First-principles data

compound  symmetry  case  theory  result
ordered Ga₀.₂₅Al₀.₇₅Sb₀.₂₅As₀.₇₅  R3m  [11̄00] axis strained uniaxially by -3.6%  SCAN+rVV10  volume 24 Å³ per atom
ordered CsAcSe₁.₅S₀.₅  Pm  -  PET-OMat-S (machine-learned potential)  formation energy -1.8 eV per atom